{"compound": "near-interface regular oxygen atom, a-Al2O3 on a-InGaZnO4", "system": "1.4 Å into the amorphous Al2O3 from interface 2, total charge +1, reaction: among the atoms of O-H, a step that breaks In-O, In-O, In-O, Zn-O, O-Al, O-H, Al-O and Al-O and forms In-O, In-O, In-O, O-Al, O-Al and O-H", "method": "HSE06 + transition-state theory with a kT/h prefactor", "remark": "one path at one site in one model; a more direct path may be much lower; may include a change elsewhere in the stack; not checked against measurements", "decadic logarithm of the forward rate constant in 1/s, corrected for zero-point energy, at 125 °C": -9.7, "decadic logarithm of the forward rate constant in 1/s, corrected for zero-point energy, at 400 °C": -0.2}
{"compound": "H_i in a-In-Ga-Zn-O (In:Ga:Zn = 2:1:1)", "system": "171-atom supercell, sample 6", "method": "DFT (r2SCAN)", "remark": "a learned potential made the glass; the activation energy is too high, to judge by measurements", "effective long-range hopping barrier with the deepest site as energy zero, charge +1 [eV]": 1.23}
{"compound": "wurtzite-structure GaN with 25% of its cation sites occupied by Sc", "system": "zero stress, single Ga36Sc12N48 SQS, homogeneous polarization switching via the nonpolar h-BN-like phase", "method": "DFT (PBEsol)", "half of the polarisation reversal 2P_s along the c-axis [μC/cm²]": 121.5}
{"compound": "diamond cubic silicon", "system": "O_{i}–Se_{Si} center, spin-polarized, total moment 1 μB at charge state +1 and 0 μB at charge state 0", "method": "HISS", "offset ΔQ of the potential energy curve minima for charge states +1 and 0 [amu^½ Å]": 1.79, "maximum atomic displacement between charge states +1 and 0 [angstrom]": 0.14}
{"compound": "bixbyite indium oxide", "system": "Be_{In}, 1×10²⁰ cm⁻³ of Be_In defects with charge -1, C2 host site, relaxed off-site configuration, phonon scattering by free carriers ignored", "method": "PBEsol (partly with r2SCAN force constants) + T-matrix and Boltzmann transport", "remark": "the same calculation in r2SCAN missed its lab check on dopants that give free carriers; the defect's scattering is probably a little low", "average inverse phonon lifetime due to defects at 0.5 THz [ns⁻¹]": 0.064, "average inverse phonon lifetime due to defects at 1 THz [ns⁻¹]": 0.97, "average inverse phonon lifetime due to defects at 1.5 THz [ns⁻¹]": 5.0, "average inverse phonon lifetime due to defects at 2 THz [ns⁻¹]": 18, "average inverse phonon lifetime due to defects at 3 THz [ns⁻¹]": 70, "average inverse phonon lifetime due to defects at 4 THz [ns⁻¹]": 94}
{"compound": "methylated amorphous SiO2 with 2.8 Si-CH3/nm² and 1.4 OH/nm² (model of SiOCH)", "system": "reaction APTES → C9H22NO3Si* + H* (by N-H scission, opening one of the surface's Si-O bonds; APTES = (3-aminopropyl)triethoxysilane), slab cell with a surface area of 1.45 nm²", "method": "ωB97M-V//r2SCAN+rVV10", "remark": "r2SCAN+rVV10 missed its lab check on barriers; one patch of a glass that a learned potential made; the slab may have a lower form", "surface reaction barrier starting from the adsorbed state [eV]": 1.35, "apparent barrier (transition state vs. separated reactants) [eV]": -0.14}
{"compound": "a-InGaZnO (In:Ga:Zn = 2:2:1)", "system": "O atom (bonded to 3 In and 1 Ga; 3.02 Å from the defect) at interstitial H (charge +1; as a hydroxyl; nearest metals In at 2.6 Å, Ga at 2.6 Å, In at 2.7 Å, Ga at 2.7 Å and Ga at 3.0 Å)", "method": "HSE06 on r2SCAN geometries", "remark": "such values missed their lab check; a learned potential made the glass", "NQCC C_Q for ¹⁷O [MHz]": 2.67}
{"compound": "amorphous InGaZnO4 of low density (4.75 g/cm³)", "system": "O atom (bonded to 2 In and 1 Zn; 3.67 Å from the defect) at an O vacancy holding one H (charge -1; as H on metal; the missing O was bonded to 1 In, 1 Ga and 2 Zn; nearest metals Zn at 1.7 Å, Ga at 2.0 Å, Zn at 2.3 Å, In at 2.5 Å and Zn at 3.2 Å)", "method": "LAK on r2SCAN geometries", "remark": "such values missed their lab check; a learned potential made the glass; it may ionize in a larger cell; metals trap two of the electrons, and in HSE06 such forms are almost never as stable as charge +1", "NQCC C_Q for ¹⁷O [MHz]": -5.07}